Calculated properties

| compound | space group | system | method | result |
|---|---|---|---|---|
| Y₂Pd₄Ga₃Ge | P4̄m2 | neutral point defect Pd_Ga (5-fold site), pure-element reservoirs, 30-atom supercell | r2SCAN | formation energy 1.14 eV |
| Tl2SeCl2Br4 | I4/m | (101) surface, 17.4 Å film | PBEsol | electron affinity 4.72 eV |